Task: estimate the r2SCAN result for Mg segregated to the Σ3(110) twist grain boundary of bcc Mo (substituting on the most open Mo site, one solute atom per 0.84 nm²) (remark: this method missed its lab check).
Answer: segregation energy relative to a substitutional site in bulk Mo (negative = favorable segregation) 0.15 eV